| Compound | Symmetry | Functional | Remark | Result |
|---|---|---|---|---|
| Sr2SnTe3 | P-3m1, trigonal | SCAN | doubtful: it includes the strain energy of another functional's geometry | ΔHf -1.33 eV atom⁻¹ |
| NiPtZn10 | Imm2, orthorhombic | hybrid DFT (HSE06) | - | calculated VBM–CBM gap 0.00 eV |